Relaxed structures from a DFT study of Ge on Al's site at the threading mixed (a+c) dislocation in AlN (P63mc)

They can include metastable forms and reference structures, such as a clean host or a free molecule. Learned potentials proposed many of the starting structures, and made any amorphous part.

The defect in the dipole's cell (Al335GeN336, charge +1), relaxed in r2SCAN:
672
Lattice="18.421 -18.8895 1.8583 18.7425 18.8895 -2.6399 0 0 9.9566" pbc="T T T"
N 22.884 11.66 -1.557
N 16.697 11.749 -1.482
Al 27.48 7.243 -1.417
N 19.82 11.701 -1.436
N 15.263 14.502 -1.39
Al 25.931 9.86 -1.278
N 18.444 14.419 -1.261
N 21.541 14.378 -1.292
Al 24.428 7.214 -1.085
Al 13.495 9.929 -1.143
Al 26.062 4.586 -1.045
Al 15.11 7.199 -0.997
Al 22.869 9.876 -1.008
Al 24.454 12.524 -1.03
N 20.374 17.097 -0.984
N 17.289 17.151 -0.976
Al 18.257 7.213 -0.886
Al 21.363 7.203 -0.914
Al 16.652 9.916 -0.946
Al 19.782 9.896 -0.898
Al 15.126 12.622 -0.937
Al 27.894 2.041 -0.756
Al 16.835 4.512 -0.795
Al 19.957 4.518 -0.767
Al 23.034 4.522 -0.84
Al 18.295 12.597 -0.803
Al 21.399 12.571 -0.833
Al 31.416 1.244 -0.652
Al 24.85 1.854 -0.663
Al 34.491 0.988 -0.649
Al 18.685 1.817 -0.573
Al 21.772 1.819 -0.594
Al 16.965 15.345 -0.6
Al 20.06 15.284 -0.586
Al 29.569 -0.466 -0.494
Al 23.592 -0.877 -0.365
Al 26.66 -0.794 -0.363
N 31.87 4.682 -0.318
Al 18.901 18.014 -0.281
Al 25.462 -3.557 -0.086
Al 9.438 0.45 -0.072
Al 33.411 3.711 -0.099
N 30.44 -4.265 0.023
N 7.095 4.416 -0.012
Al 28.636 -3.416 0.145
Al 6.548 0.777 0.052
Al 3.491 0.868 0.058
Al 27.193 -6.239 0.21
Al 13.179 -3.684 0.232
N 28.959 4.665 0.314
N 8.837 7.105 0.311
Al 5.429 3.538 0.388
N 10.374 4.272 0.484
N 27.428 7.26 0.463
N 10.407 9.921 0.472
Al 30.361 -6.16 0.576
N 8.71 -4.666 0.624
Al 8.62 3.433 0.604
N 25.889 9.887 0.606
Al 11.765 -6.372 0.702
Al 30.531 3.925 0.701
Al 7.196 6.208 0.706
N 11.965 7.119 0.661
N 7.164 -7.273 0.782
N 26.046 4.564 0.835
N 24.407 7.215 0.801
N 13.517 9.947 0.774
N 32.602 -1.631 0.886
Al 29.006 6.42 0.877
N 15.125 7.193 0.916
N 22.843 9.892 0.884
N 24.402 12.563 0.857
Al 10.252 -9.017 0.968
Al 10.267 -3.877 0.99
N 13.679 4.411 0.968
Al 10.362 6.122 1.05
N 18.266 7.209 1.018
N 21.361 7.202 0.982
Al 27.464 9.017 1.033
N 16.659 9.926 0.961
N 19.772 9.907 1.001
N 15.148 12.667 0.965
Ge 32.169 -3.449 1.062
N 27.949 1.963 1.125
N 16.856 4.494 1.113
N 19.975 4.505 1.133
N 23.044 4.508 1.053
N 18.276 12.622 1.098
N 21.362 12.599 1.063
Al 8.739 -6.414 1.194
N 5.809 -4.574 1.156
N 31.458 1.336 1.245
N 24.881 1.824 1.236
Al 11.934 8.968 1.208
N 34.498 1.018 1.256
N 12.503 1.609 1.331
N 15.61 1.76 1.318
N 18.708 1.799 1.33
N 21.798 1.801 1.307
Al 25.974 6.353 1.304
N 20 15.319 1.314
N 16.889 15.355 1.292
N 29.543 -0.521 1.374
Al 27.611 3.753 1.39
Al 13.556 6.255 1.423
Al 24.402 8.989 1.364
Al 13.509 11.775 1.373
N 7.787 -1.969 1.493
N 20.533 -0.91 1.542
N 23.616 -0.9 1.534
N 26.675 -0.836 1.53
Al 12.163 3.435 1.545
Al 22.924 6.307 1.543
Al 15.074 9.018 1.463
Al 21.327 8.99 1.549
Al 22.903 11.655 1.532
N 4.714 -1.836 1.597
N 11.32 -1.332 1.632
N 14.356 -0.998 1.636
N 17.446 -0.921 1.574
Al 34.272 -0.802 1.605
Al 24.612 3.635 1.646
Al 16.714 6.311 1.6
Al 19.837 6.31 1.635
Al 18.219 9.01 1.58
Al 16.691 11.718 1.592
Al 19.823 11.686 1.643
N 18.844 18.049 1.616
N 22.322 -14.386 1.711
N 19.204 -14.337 1.724
Al 7.374 -3.75 1.719
N 22.357 -3.618 1.749
Al 15.324 3.579 1.721
Al 15.262 14.433 1.687
N 19.252 -3.616 1.762
N 25.493 -3.589 1.822
Al 31.292 -0.51 1.775
N 9.411 0.483 1.791
Al 18.452 3.611 1.78
Al 21.549 3.611 1.757
N 33.387 3.775 1.77
Al 18.434 14.387 1.817
Al 21.531 14.356 1.792
Al 18.837 -17.978 1.94
N 16.149 -14.27 1.879
N 20.933 -11.684 1.874
N 24.081 -11.732 1.937
N 22.553 -9.016 1.943
N 20.945 -6.316 1.885
N 24.073 -6.317 1.931
N 16.179 -3.636 1.866
N 6.555 0.817 1.941
Al 23.38 0.919 1.95
Al 26.486 1.004 1.893
Al 29.605 1.442 1.932
N 17.834 -11.644 1.969
N 19.432 -8.99 1.962
N 17.846 -6.309 1.964
Al 4.383 -3.645 1.971
N 28.684 -3.47 2.04
Al 14.13 0.831 2.012
N 3.506 0.896 1.956
Al 17.202 0.895 1.996
Al 20.288 0.905 1.983
Al 33.047 1.994 2.031
N 16.343 -8.98 2.128
N 25.698 -9.021 2.07
N 27.222 -6.253 2.119
N 13.153 -3.76 2.099
Al 17.283 17.119 2.105
Al 20.356 17.071 2.093
Al 20.731 -15.294 2.211
N 14.766 -11.607 2.238
N 14.779 -6.342 2.183
Al 19.024 -1.804 2.216
Al 22.109 -1.799 2.197
Al 25.2 -1.758 2.217
Al 28.292 -1.613 2.232
Al 11.172 0.52 2.177
Al 17.662 -15.254 2.29
Al 15.952 -1.826 2.285
Al 9.485 -1.492 2.331
Al 6.337 -1.019 2.274
Al 3.235 -0.924 2.328
N 5.451 3.574 2.295
Al 19.374 -12.577 2.449
Al 22.474 -12.614 2.427
N 13.266 -8.972 2.442
Al 20.822 -4.506 2.387
Al 23.943 -4.494 2.418
Al 12.901 -1.97 2.394
Al 20.985 -9.899 2.516
Al 19.408 -7.197 2.529
Al 22.51 -7.208 2.505
N 30.395 -6.141 2.486
Al 17.745 -4.506 2.457
N 8.634 3.437 2.494
N 30.406 3.682 2.464
Al 16.318 -12.532 2.635
Al 17.901 -9.876 2.617
Al 24.106 -9.927 2.565
Al 25.648 -7.192 2.618
N 11.713 -6.342 2.581
Al 27.117 -4.408 2.575
Al 8.19 1.592 2.649
N 7.225 6.229 2.616
N 11.723 -11.595 2.658
Al 16.346 -7.201 2.691
Al 14.72 -4.552 2.652
Al 5.108 1.744 2.654
Al 2.028 1.804 2.655
Al 27.244 -9.947 2.763
N 10.202 -8.994 2.849
N 10.14 -3.66 2.761
Al 31.954 4.594 2.79
N 28.957 6.361 2.757
Al 14.839 -9.852 2.873
Al 28.788 -7.127 2.884
N 32.124 -3.493 2.928
N 27.42 8.984 2.916
Al 13.295 -12.474 3.027
Al 13.295 -7.206 3.005
N 10.418 6.127 2.972
N 8.683 -6.361 3.073
Al 11.701 -4.553 3.097
Al 30.37 -4.315 3.077
Al 7.1 4.376 3.05
N 11.971 8.964 3.124
N 25.925 6.315 3.19
Al 11.786 -9.848 3.257
N 27.52 3.672 3.255
N 13.583 6.244 3.334
N 24.365 8.971 3.253
N 13.536 11.795 3.288
Al 10.259 -7.245 3.442
N 12.142 3.449 3.437
Al 29.086 4.619 3.433
N 22.885 6.283 3.437
Al 8.808 7.09 3.372
N 15.09 9.022 3.374
N 21.307 8.985 3.445
N 22.884 11.661 3.422
N 34.223 -0.764 3.491
N 24.551 3.592 3.537
N 16.708 6.301 3.505
N 19.813 6.295 3.535
N 18.214 9.014 3.483
Al 10.379 9.913 3.536
N 16.696 11.748 3.499
N 19.82 11.702 3.543
N 7.273 -3.664 3.586
N 31.286 -0.536 3.64
N 15.301 3.561 3.628
Al 10.42 4.296 3.569
Al 27.482 7.24 3.562
N 15.27 14.513 3.593
Al 8.829 -4.624 3.741
N 18.419 3.587 3.683
N 21.503 3.579 3.656
Al 11.947 7.123 3.721
Al 25.932 9.859 3.7
N 18.446 14.423 3.72
N 21.541 14.38 3.687
N 18.849 -17.949 3.841
N 26.439 0.953 3.796
N 29.549 1.341 3.822
Al 13.494 9.938 3.835
Al 7.212 -7.254 3.879
N 4.311 -3.599 3.863
N 14.103 0.797 3.908
N 17.167 0.862 3.895
N 20.246 0.871 3.884
N 23.334 0.879 3.852
N 33.028 2.047 3.912
Al 26.063 4.585 3.933
Al 24.429 7.213 3.893
Al 24.454 12.524 3.948
Al 32.649 -1.594 4.023
Al 13.656 4.45 4.029
Al 15.11 7.201 3.981
Al 16.65 9.919 4.034
Al 22.869 9.876 3.97
Al 15.128 12.652 4.034
N 20.374 17.099 3.995
N 17.288 17.156 4.005
N 20.745 -15.268 4.114
N 18.985 -1.837 4.115
N 22.075 -1.833 4.098
N 25.173 -1.799 4.119
N 28.26 -1.681 4.124
N 11.153 0.552 4.053
Al 23.034 4.522 4.138
Al 18.257 7.213 4.092
Al 21.363 7.204 4.065
Al 19.781 9.896 4.08
Al 21.398 12.572 4.146
N 17.664 -15.228 4.185
N 15.911 -1.865 4.182
N 9.426 -1.385 4.234
N 6.276 -0.965 4.176
N 3.174 -0.88 4.228
Al 27.894 2.038 4.22
Al 16.835 4.513 4.183
Al 19.957 4.518 4.211
Al 18.292 12.6 4.174
N 19.372 -12.559 4.346
N 22.487 -12.591 4.33
Al 5.824 -4.596 4.254
N 20.796 -4.528 4.288
N 23.934 -4.515 4.326
N 12.881 -2.024 4.273
Al 34.496 0.997 4.338
Al 31.408 1.252 4.32
Al 24.85 1.853 4.315
N 20.981 -9.891 4.416
N 19.385 -7.206 4.426
N 22.506 -7.214 4.41
N 17.704 -4.535 4.351
Al 12.504 1.672 4.402
Al 15.593 1.789 4.392
Al 18.684 1.817 4.405
Al 21.772 1.819 4.384
Al 16.941 15.338 4.364
Al 20.057 15.285 4.392
N 16.299 -12.513 4.521
N 17.88 -9.871 4.51
N 24.12 -9.92 4.473
N 25.666 -7.2 4.531
N 14.66 -4.587 4.537
N 27.133 -4.435 4.493
Al 29.565 -0.47 4.488
N 8.138 1.655 4.54
Al 17.372 -17.037 4.568
N 16.304 -7.216 4.581
Al 7.736 -2.043 4.592
Al 20.51 -0.891 4.619
Al 23.592 -0.877 4.613
Al 26.659 -0.797 4.615
N 1.979 1.844 4.554
N 5.064 1.79 4.553
N 27.277 -9.95 4.68
Al 4.687 -1.868 4.675
Al 11.291 -1.213 4.727
Al 14.342 -0.956 4.712
Al 17.428 -0.897 4.651
N 31.861 4.672 4.656
Al 18.897 18.014 4.698
Al 19.244 -14.369 4.806
Al 22.345 -14.414 4.785
N 14.799 -9.864 4.76
N 28.835 -7.128 4.802
Al 19.237 -3.598 4.841
Al 22.333 -3.599 4.822
N 13.246 -12.512 4.905
N 13.239 -7.235 4.889
Al 25.462 -3.559 4.893
Al 9.438 0.45 4.906
Al 33.409 3.711 4.879
Al 16.21 -14.309 4.971
Al 20.947 -11.696 4.952
Al 24.076 -11.745 5.005
Al 19.442 -8.987 5.043
Al 22.546 -9.014 5.017
Al 17.851 -6.296 5.048
Al 20.936 -6.303 4.963
Al 24.052 -6.302 5.004
N 11.618 -4.633 4.965
N 30.4 -4.267 4.976
Al 16.177 -3.61 4.951
Al 6.548 0.777 5.03
Al 3.491 0.868 5.036
N 7.095 4.417 4.966
Al 17.869 -11.657 5.056
N 11.739 -9.878 5.138
Al 25.677 -9.022 5.137
Al 28.652 -3.44 5.124
Al 16.369 -8.978 5.217
Al 27.191 -6.239 5.187
Al 13.179 -3.684 5.21
Al 14.82 -11.632 5.332
N 10.201 -7.278 5.322
Al 14.8 -6.321 5.277
N 28.969 4.653 5.295
N 8.838 7.106 5.29
Al 5.43 3.539 5.366
N 27.431 7.257 5.441
Al 13.31 -8.984 5.537
Al 30.355 -6.124 5.543
N 10.374 4.272 5.462
N 10.409 9.927 5.453
N 8.71 -4.666 5.602
Al 8.62 3.433 5.582
N 11.965 7.12 5.639
N 25.89 9.885 5.584
Al 11.765 -6.372 5.68
Al 30.538 3.898 5.695
Al 7.196 6.209 5.684
Al 11.784 -11.623 5.756
N 7.164 -7.273 5.76
N 26.048 4.563 5.812
N 24.408 7.214 5.78
N 13.517 9.95 5.752
N 24.403 12.563 5.836
Al 10.253 -9.018 5.947
N 32.628 -1.581 5.903
N 13.679 4.411 5.946
Al 29.009 6.413 5.854
N 15.124 7.194 5.894
N 16.659 9.927 5.941
N 22.843 9.892 5.862
N 15.148 12.672 5.944
Al 10.267 -3.877 5.968
N 23.044 4.508 6.031
Al 10.362 6.123 6.028
N 18.266 7.21 5.996
N 21.361 7.202 5.96
Al 27.465 9.014 6.01
N 19.773 9.907 5.979
N 21.363 12.599 6.042
N 5.809 -4.574 6.135
Al 32.199 -3.409 6.063
N 27.948 1.961 6.103
N 16.856 4.495 6.091
N 19.975 4.505 6.112
N 18.277 12.621 6.076
Al 8.739 -6.414 6.172
N 34.5 1.034 6.241
N 31.439 1.375 6.214
N 24.881 1.824 6.215
Al 11.935 8.971 6.184
N 12.503 1.609 6.31
N 15.61 1.76 6.296
N 18.708 1.799 6.308
N 21.798 1.801 6.285
Al 25.975 6.352 6.282
Al 24.402 8.989 6.342
Al 13.513 11.779 6.343
N 20.001 15.319 6.293
N 16.891 15.353 6.272
N 29.548 -0.512 6.355
Al 27.612 3.751 6.366
Al 13.556 6.255 6.401
Al 15.074 9.019 6.44
N 17.325 -16.995 6.465
N 7.787 -1.969 6.471
N 20.533 -0.91 6.521
N 23.617 -0.9 6.512
N 26.676 -0.835 6.509
Al 12.164 3.436 6.523
Al 22.924 6.307 6.521
Al 21.328 8.99 6.527
Al 22.903 11.654 6.51
N 4.714 -1.835 6.575
N 11.32 -1.332 6.61
N 14.356 -0.998 6.615
N 17.446 -0.921 6.552
Al 34.262 -0.791 6.588
Al 24.612 3.635 6.624
Al 16.714 6.312 6.578
Al 19.837 6.31 6.613
Al 18.219 9.011 6.557
Al 16.69 11.722 6.564
Al 19.823 11.686 6.621
Al 15.251 14.449 6.626
N 18.842 18.049 6.595
N 22.322 -14.386 6.69
N 19.204 -14.338 6.702
Al 7.374 -3.75 6.698
N 19.252 -3.616 6.74
N 22.357 -3.618 6.727
Al 31.305 -0.492 6.744
Al 15.324 3.579 6.699
Al 21.549 3.611 6.735
N 33.383 3.786 6.748
N 16.179 -3.636 6.845
N 25.495 -3.589 6.802
N 9.411 0.483 6.769
Al 18.452 3.611 6.758
Al 18.433 14.388 6.789
Al 21.532 14.356 6.769
Al 18.838 -17.977 6.919
N 16.147 -14.271 6.857
N 20.933 -11.684 6.853
N 24.082 -11.731 6.915
N 17.834 -11.644 6.948
N 19.432 -8.99 6.94
N 22.553 -9.016 6.921
N 17.846 -6.309 6.943
N 20.945 -6.316 6.863
N 24.074 -6.316 6.91
Al 4.382 -3.644 6.949
N 6.555 0.817 6.92
N 3.506 0.896 6.934
Al 23.38 0.919 6.928
Al 26.484 1.004 6.871
Al 29.597 1.433 6.915
N 25.699 -9.02 7.049
N 28.691 -3.465 7.029
Al 14.13 0.831 6.991
Al 17.202 0.895 6.974
Al 20.288 0.905 6.961
Al 33.042 2.007 7.01
N 16.342 -8.981 7.107
N 27.224 -6.25 7.097
N 13.153 -3.76 7.077
Al 17.278 17.117 7.075
Al 20.355 17.071 7.07
Al 20.731 -15.294 7.19
N 14.764 -11.61 7.217
N 14.779 -6.342 7.161
Al 19.024 -1.804 7.194
Al 22.11 -1.799 7.175
Al 25.201 -1.757 7.195
Al 28.297 -1.611 7.204
Al 11.172 0.52 7.156
Al 17.662 -15.253 7.269
Al 15.952 -1.826 7.264
Al 9.485 -1.492 7.309
Al 6.337 -1.019 7.252
Al 3.234 -0.924 7.307
N 5.451 3.574 7.274
Al 19.374 -12.577 7.428
Al 22.475 -12.614 7.405
N 13.265 -8.973 7.42
Al 17.745 -4.506 7.435
Al 20.822 -4.506 7.365
Al 23.945 -4.494 7.396
Al 12.901 -1.97 7.372
Al 20.985 -9.899 7.494
Al 24.107 -9.926 7.543
Al 19.408 -7.198 7.507
Al 22.511 -7.208 7.483
N 30.404 -6.116 7.473
N 8.634 3.437 7.473
N 30.405 3.7 7.463
Al 16.317 -12.533 7.614
N 11.722 -11.597 7.635
Al 17.901 -9.876 7.596
Al 25.65 -7.19 7.595
N 11.713 -6.343 7.559
Al 14.72 -4.552 7.631
Al 27.124 -4.406 7.551
Al 8.19 1.592 7.627
Al 5.108 1.744 7.632
Al 2.027 1.804 7.633
N 7.225 6.229 7.594
Al 27.246 -9.944 7.74
Al 16.346 -7.202 7.67
N 10.14 -3.661 7.739
N 28.954 6.368 7.734
N 10.202 -8.995 7.827
Al 31.953 4.607 7.774
Al 14.838 -9.854 7.851
Al 28.796 -7.116 7.856
N 32.157 -3.432 7.944
N 27.419 8.986 7.894
Al 13.292 -12.481 8.004
Al 13.295 -7.207 7.983
Al 30.417 -4.28 8.035
Al 7.1 4.376 8.029
N 10.418 6.127 7.95
N 8.683 -6.361 8.051
Al 11.701 -4.553 8.075
N 11.971 8.963 8.102
Al 11.786 -9.851 8.235
N 27.518 3.672 8.232
N 25.925 6.316 8.169
N 24.365 8.971 8.231
N 13.583 6.244 8.312
N 13.542 11.787 8.263
Al 10.259 -7.246 8.42
N 12.142 3.449 8.415
Al 29.077 4.629 8.409
N 22.885 6.282 8.416
Al 8.808 7.09 8.35
N 15.091 9.02 8.352
N 21.307 8.985 8.423
N 34.215 -0.768 8.479
N 24.55 3.592 8.515
Al 10.42 4.295 8.547
N 16.709 6.301 8.483
N 19.813 6.295 8.513
N 18.215 9.014 8.461
Al 10.379 9.91 8.513
N 7.273 -3.665 8.564
N 31.29 -0.527 8.615
N 15.301 3.561 8.606
N 21.503 3.579 8.634
Al 8.829 -4.624 8.719
N 18.419 3.587 8.662
Al 11.946 7.122 8.7
N 18.849 -17.948 8.82
N 4.311 -3.599 8.841
N 23.334 0.879 8.83
N 26.44 0.954 8.775
N 29.552 1.347 8.807
Al 7.213 -7.255 8.857
Al 32.623 -1.661 8.914
N 14.103 0.797 8.886
N 17.167 0.862 8.873
N 20.246 0.871 8.862
N 33.027 2.052 8.891
N 11.153 0.552 9.031
Al 13.656 4.45 9.007
N 20.745 -15.268 9.092
N 18.985 -1.837 9.094
N 22.075 -1.833 9.077
N 25.175 -1.798 9.097
N 28.263 -1.678 9.101
N 17.664 -15.224 9.164
Al 5.824 -4.596 9.232
N 15.911 -1.865 9.16
N 9.426 -1.385 9.212
N 6.276 -0.965 9.155
N 3.174 -0.88 9.207
N 19.372 -12.558 9.324
N 22.487 -12.591 9.308
N 17.705 -4.534 9.33
N 20.796 -4.527 9.266
N 23.936 -4.515 9.304
N 12.882 -2.024 9.251
N 20.981 -9.891 9.394
N 19.386 -7.206 9.404
N 22.507 -7.214 9.388
Al 12.504 1.672 9.38
Al 15.593 1.789 9.37
Al 17.372 -17.032 9.549
N 16.3 -12.51 9.5
N 17.88 -9.87 9.488
N 24.121 -9.919 9.451
N 25.669 -7.198 9.509
N 14.66 -4.587 9.515
N 27.143 -4.434 9.471
N 8.137 1.655 9.518
N 1.978 1.844 9.532
N 5.064 1.79 9.531
N 16.304 -7.215 9.559
Al 7.736 -2.043 9.57
Al 17.428 -0.897 9.629
Al 20.51 -0.891 9.598
N 14.8 -9.861 9.738
N 27.277 -9.949 9.657
Al 4.687 -1.868 9.653
Al 11.291 -1.213 9.705
Al 14.342 -0.956 9.69
Al 19.245 -14.368 9.785
Al 22.345 -14.414 9.763
N 28.841 -7.122 9.778
Al 19.237 -3.598 9.819
Al 22.333 -3.599 9.8
N 13.246 -12.504 9.882
Al 20.948 -11.695 9.931
N 13.239 -7.234 9.868
Al 20.936 -6.303 9.941
N 11.618 -4.633 9.944
Al 16.177 -3.61 9.929
Al 16.21 -14.305 9.95
Al 17.87 -11.655 10.034
Al 24.076 -11.745 9.984
Al 19.443 -8.987 10.021
Al 22.547 -9.013 9.996
Al 17.851 -6.295 10.026
Al 24.053 -6.302 9.983
N 11.739 -9.875 10.117
Al 25.677 -9.022 10.116
Al 16.37 -8.977 10.195
Al 14.82 -11.628 10.309
N 10.201 -7.277 10.3
Al 14.8 -6.321 10.255
Al 13.31 -8.982 10.515
Al 11.783 -11.62 10.734
N 17.324 -16.996 11.446
